Calculations on Al (single atom) / free-standing pristine 1L 1T-TiS2 with rev-vdW-DF2 on r2SCAN+rVV10 geometries (remark: the same calculation in r2SCAN+rVV10 missed its lab check) yield an E_ads at the most favorable site, referenced to the isolated atom, positive for binding of 3.26 eV and a penetration transition-state energy vs. free atom of -1.26 eV.
With RPBE on r2SCAN+rVV10 geometries, we obtain for one Ga atom on free-standing pristine monolayer InSe (remark: the same calculation in r2SCAN+rVV10 missed its lab check; may not be converged) an E_ads at the most favorable site, referenced to the isolated atom, positive for binding of 0.78 eV and a penetration transition-state energy vs. free atom of 0.71 eV.
With PBEsol on rescaled r2SCAN geometries, we obtain for the Mo_Al + O_i defect complex in Al (aluminium) (Fm-3m) (supercell size: 108 sites) (remark: not checked against measurements; takes r2SCAN's k-mesh correction, which is too large for this functional; may not be converged with the k-mesh) a binding energy (most stable structure identified, positive for attraction and negative for repulsion) of 0.088 eV.
Calculations on single-atom Ti on a suspended graphene sheet with a 4O-substituted divacancy rim with r2SCAN+rVV10 (remark: this method missed its lab check; a lower state that displaces an atom of the sheet isn't counted) yield an E_ads at the most favorable site, referenced to the isolated atom, positive for binding of 4.22 eV, an adsorption energy at the most stable site relative to bulk Ti, negative if more stable than the bulk of 0.65 eV and an energy of the lowest-energy site referenced to the adatom on the pristine sheet of -2.72 eV.
With rev-vdW-DF2 on r2SCAN+rVV10 geometries, we obtain for Al (single atom) / free-standing pristine 1L 1T-HfS2 (remark: the same calculation in r2SCAN+rVV10 missed its lab check) an E_ads at the most favorable site, referenced to the isolated atom, positive for binding of 2.48 eV.
Calculations on one Pd atom on suspended single-layer 1H-MoS2 with a vacancy cluster of one Mo plus its six nearest-neighbour S atoms with RPBE on r2SCAN+rVV10 geometries (remark: the same calculation in r2SCAN+rVV10 missed its lab check; the empty opening is metastable) yield an E_ads at the most favorable site, referenced to the isolated atom, positive for binding of 4.73 eV and an energy of the lowest-energy site referenced to the adatom on the pristine sheet of -3.21 eV.
Calculations on Ir adatom on suspended single-layer 1H-MoS2 with a single Re_Mo substitution with r2SCAN+rVV10 (remark: this method missed its lab check) yield an E_ads at the most favorable site, referenced to the isolated atom, positive for binding of 4.31 eV, a penetration transition-state energy vs. free atom of -0.97 eV, an adsorption energy at the most stable site relative to bulk Ir, negative if more stable than the bulk of 3.27 eV, a ΔE_TS for passing through the sheet (ref. bulk Ir) of 6.62 eV, an energy of the lowest-energy site referenced to the adatom on the pristine sheet of -1.11 eV and an E_TS for penetration vs. adatom on the pristine sheet of 2.23 eV.
Calculations on the N_i-O_i defect pair in Cu (copper) (Fm-3m) (108-site supercell, N–O distance 2.67 Å, 2 shared host neighbors, N coordinated by 6 Cu and O by 6 Cu) with r2SCAN (remark: not checked against measurements) yield a binding energy (positive for attraction) of 0.049 eV.
With RPBE on r2SCAN+rVV10 geometries, we obtain for one Ni atom on free-standing monolayer 1H-WSe2 with two neighbouring Se vacancies in the upper face (remark: the same calculation in r2SCAN+rVV10 missed its lab check) an E_ads at the most favorable site, referenced to the isolated atom, positive for binding of 3.77 eV, a penetration transition-state energy vs. free atom of -0.61 eV, an energy of the lowest-energy site referenced to the adatom on the pristine sheet of -1.76 eV and an E_TS for penetration vs. adatom on the pristine sheet of 1.40 eV.
Calculations on one Au atom on a substrate-free 1H-TaS2 single layer with an isolated S vacancy in the upper atomic plane of S with RPBE on rev-vdW-DF2 geometries (remark: the same calculation in r2SCAN+rVV10 missed its lab check) yield an E_ads at the most favorable site, referenced to the isolated atom, positive for binding of 2.69 eV, a penetration transition-state energy vs. free atom of 1.60 eV, an energy of the lowest-energy site referenced to the adatom on the pristine sheet of -1.75 eV and an E_TS for penetration vs. adatom on the pristine sheet of 2.53 eV.
With r2SCAN+rVV10, we obtain for one Zn adatom on unsupported graphene with a four-atom hole (a C and its three first neighbours) whose 6 dangling bonds are each passivated by one H (remark: this method missed its lab check) an E_ads at the most favorable site, referenced to the isolated atom, positive for binding of 0.18 eV, a penetration transition-state energy vs. free atom of 1.30 eV, an adsorption energy at the most stable site relative to bulk Zn, negative if more stable than the bulk of 1.50 eV, a ΔE_TS for passing through the sheet (ref. bulk Zn) of 2.99 eV, an energy of the lowest-energy site referenced to the adatom on the pristine sheet of -0.04 eV and an E_TS for penetration vs. adatom on the pristine sheet of 1.44 eV.
With RPBE on r2SCAN+rVV10 geometries, we obtain for one In atom on a free-standing graphene membrane with a F-terminated nanopore made by removing one six-membered ring, with 6 rim atoms bearing one F each (remark: the same calculation in r2SCAN+rVV10 missed its lab check; a lower state that displaces an atom of the sheet isn't counted) an E_ads at the most favorable site, referenced to the isolated atom, positive for binding of 0.46 eV and an energy of the lowest-energy site referenced to the adatom on the pristine sheet of -0.09 eV.
With RPBE on rescaled r2SCAN geometries, we obtain for the interstitial O-O pair in Co (cobalt metal) (Fm-3m) (108 host sites per supercell, solute spacing 4.30 Å, CN = 6 (Co) for each O, no host atom common to both coordination shells, parallel spins (↑↑)) (remark: not checked against measurements) a binding energy (positive for attraction) of -0.020 eV.
With r2SCAN+rVV10, we obtain for one Bi atom on free-standing monolayer 1T-PtSe2 with two Se vacancies, one in each face and as close as they can be (remark: this method missed its lab check; may not be converged) an E_ads at the most favorable site, referenced to the isolated atom, positive for binding of 3.91 eV, a penetration transition-state energy vs. free atom of -2.08 eV, an adsorption energy at the most stable site relative to bulk Bi, negative if more stable than the bulk of -1.36 eV, a ΔE_TS for passing through the sheet (ref. bulk Bi) of 0.46 eV, an energy of the lowest-energy site referenced to the adatom on the pristine sheet of -3.13 eV and an E_TS for penetration vs. adatom on the pristine sheet of -1.31 eV.
Calculations on Li adatom on suspended single-layer 1H-MoS2 with a single Re_Mo substitution with RPBE on r2SCAN+rVV10 geometries (remark: the same calculation in r2SCAN+rVV10 missed its lab check) yield an E_ads at the most favorable site, referenced to the isolated atom, positive for binding of 1.71 eV, a penetration transition-state energy vs. free atom of 1.64 eV, an energy of the lowest-energy site referenced to the adatom on the pristine sheet of -0.30 eV and an E_TS for penetration vs. adatom on the pristine sheet of 3.05 eV.
With RPBE on r2SCAN+rVV10 geometries, we obtain for Sr (single atom) / free-standing pristine 1L 1T-HfSe2 (remark: the same calculation in r2SCAN+rVV10 missed its lab check; may not be converged) an E_ads at the most favorable site, referenced to the isolated atom, positive for binding of 2.68 eV and a penetration transition-state energy vs. free atom of 1.93 eV.